{"compound": "baddeleyite-type hafnium dioxide", "system": "hafnium-site palladium (Pd_Hf), net spin 1 μB at charge -3 and 0 μB at charge -4", "method": "r2SCAN", "remark": "it has rearranged away from the named sites; a lower electronic state was found; the host also self-traps holes; such energies were too low in their lab check", "vertical emission energy for recombination of a valence band hole with the defect in charge state -4 [eV]": 2.08}